r2SCAN run on Ru [P6_3/mmc], substitutional-interstitial Si-N pair (Si on the Ru site), 96-site supercell, 3.39 Å apart, sharing 3 host neighbours, N beside 6 Ru finished: shortest N-Ru interatomic distance = 1.99 Å